With diffusion Monte Carlo on cohesion (with LDA's fixed nodes), we obtain for ScAlCO in P63mc an E$_{coh}$ (DMC) of 6.42 eV/atom.

Calculations on alpha-TeO2 in P41212 with diffusion Monte Carlo on cohesion (with LDA's fixed nodes) yield an E$_{coh}$ (DMC) of 3.51 eV/atom. Measurements on it find a cohesive energy of 241.8 kcal/mol.

With diffusion Monte Carlo on cohesion (with LDA's fixed nodes), we obtain for boron nitride in P6$_{3}$/mmc an E$_{coh}$ (DMC) of 6.82 eV/atom. When it is measured, the cohesive energy is 6.6 eV per atom (hexagonal).

Calculations on BaMgO2 in P3121 with diffusion Monte Carlo on cohesion (with LDA's fixed nodes) yield an E$_{coh}$ (DMC) of 5.12 eV/atom.

With diffusion Monte Carlo on cohesion (with LDA's fixed nodes), we obtain for Ba$_{3}$AlP$_{3}$ in Cmce an E$_{coh}$ (DMC) of 4.02 eV/atom.

With diffusion Monte Carlo on cohesion (with LDA's fixed nodes), we obtain for orthorhombic magnesium silicon nitride an E$_{coh}$ (DMC) of 5.34 eV/atom.

With diffusion Monte Carlo on cohesion (with LDA's fixed nodes), we obtain for MgSb2(PO4)2(OH)2 in P1 an E$_{coh}$ (DMC) of 4.65 eV/atom.

Calculations on yttrium sulfide in R-3c with diffusion Monte Carlo on cohesion (with LDA's fixed nodes) yield an E$_{coh}$ (DMC) of 5.91 eV/atom. Experimentally, Y2S3 (P21/m) has a cohesive energy of 5.91 eV per atom (heats of formation).

With diffusion Monte Carlo on cohesion (with LDA's fixed nodes), we obtain for silicon triboride in Imma an E$_{coh}$ (DMC) of 5.718 eV/atom.

Calculations on MgTe$_{2}$O$_{5}$ in Pbcn with diffusion Monte Carlo on cohesion (with LDA's fixed nodes) yield an E$_{coh}$ (DMC) of 3.98 eV/atom.

Calculations on BaAl$_{2}$Te$_{2}$Se$_{2}$ in Cccm with diffusion Monte Carlo on cohesion (with LDA's fixed nodes) yield an E$_{coh}$ (DMC) of 4.05 eV/atom.

Calculations on hexagonal lithium phosphide with diffusion Monte Carlo on cohesion (with LDA's fixed nodes) yield an E$_{coh}$ (DMC) of 2.84 eV/atom.

Calculations on NaAlTe$_{2}$ in I4/mcm with diffusion Monte Carlo on cohesion (with LDA's fixed nodes) yield an E$_{coh}$ (DMC) of 3.20 eV/atom.

Calculations on CsCO$_{2}$N$_{4}$ in P-1 with diffusion Monte Carlo on cohesion (with LDA's fixed nodes) yield an E$_{coh}$ (DMC) of 4.16 eV/atom.

With diffusion Monte Carlo on cohesion (with LDA's fixed nodes), we obtain for Sr$_{3}$B$_{2}$S$_{6}$ in C2/c an E$_{coh}$ (DMC) of 4.75 eV/atom.

With diffusion Monte Carlo on cohesion (with LDA's fixed nodes), we obtain for antifluorite sodium sulfide in Fm-3m an E$_{coh}$ (DMC) of 3.02 eV/atom. Experimentally, Na2S (Fm-3m) has a cohesive energy of 2.94 eV per atom (heats of formation).

Calculations on BeAl2SiN4 in I-42m with diffusion Monte Carlo on cohesion (with LDA's fixed nodes) yield an E$_{coh}$ (DMC) of 5.795 eV/atom.

With diffusion Monte Carlo on cohesion (with LDA's fixed nodes), we obtain for KSrBr$_{3}$ in R-3 an E$_{coh}$ (DMC) of 3.65 eV/atom.

With diffusion Monte Carlo on cohesion (with LDA's fixed nodes), we obtain for Ca5TeS4 in I4/mmm an E$_{coh}$ (DMC) of 4.57 eV/atom.

Calculations on MgAl2SiN4 in Pc with diffusion Monte Carlo on cohesion (with LDA's fixed nodes) yield an E$_{coh}$ (DMC) of 5.58 eV/atom.

Calculations on rorisite (CaClF) in P4/nmm with diffusion Monte Carlo on cohesion (with LDA's fixed nodes) yield an E$_{coh}$ (DMC) of 4.88 eV/atom.

Calculations on K$_{4}$Sr(CN$_{2}$)$_{3}$ in Im-3m with diffusion Monte Carlo on cohesion (with LDA's fixed nodes) yield an E$_{coh}$ (DMC) of 4.76 eV/atom.

Calculations on Ba$_{6}$ZrS$_{8}$ in Fm-3m with diffusion Monte Carlo on cohesion (with LDA's fixed nodes) yield an E$_{coh}$ (DMC) of 4.94 eV/atom.

With diffusion Monte Carlo on cohesion (with LDA's fixed nodes), we obtain for body-centered tetragonal lithium boron nitride an E$_{coh}$ (DMC) of 4.36 eV/atom.